Simulation summary

## InGa2B3N6 in P3m1, at 4.5 GPa
DFT-PBE results
relative volume change: -2.125 %

## VFeNiSi in I-4m2, at 12 GPa
DFT-PBE results
relative volume change: -5.006 %

## hexagonal ReB2, under an applied pressure of 3 GPa
DFT-r2SCAN results
relative volume change: -0.836 %

## ScZrCo2In in Cmmm, at 7.5 GPa
DFT (LDA) results
relative volume change: -4.732 %

## 1T-TiSe2 in P-3m1, at 3 GPa
PBE+D3(BJ) results
relative volume change: -5.545 %

## trigonal GeSn2 in P-3m1, under an applied pressure of 1.5 GPa
DFT-PBE results
relative volume change: -3.247 %

## Bi2ScAlO6 in P4/mmm, at 16 GPa
DFT-r2SCAN results
relative volume change: -7.182 %

## tetragonal RbPbI2Br in P4/mmm, under an applied pressure of 4 GPa
DFT-PBEsol results
relative volume change: -14.03 %

## SnBi2Te4 in I-4m2, at 4 GPa
DFT-PBE results
relative volume change: -8.673 %

## AuGaSTe in R3m, at 1.5 GPa
PBE+D3(BJ) results
relative volume change: -2.524 %

## tetragonal Ca3H2I4 in I4/mmm, under an applied pressure of 6 GPa
DFT-r2SCAN results
relative volume change: -21.44 %

## tetragonal CsKMgSe2 in P-4m2, under an applied pressure of 4.5 GPa
DFT-r2SCAN results
relative volume change: -12.20 %

## tetragonal MgSnS2 in P4/nmm, under an applied pressure of 6 GPa
r²SCAN+rVV10 results
relative volume change: -19.13 %

## tetragonal ZrMn4Al8 in I4/mmm, under an applied pressure of 6 GPa
DFT-r2SCAN results
relative volume change: -3.464 %

## tetragonal Cd3Cu3P4 in P-42m, under an applied pressure of 2 GPa
DFT-PBE results
relative volume change: -2.637 %

## Sn4Si4C5Ge3 in P3m1, at 1.5 GPa
rev-vdW-DF2 results
relative volume change: -1.826 %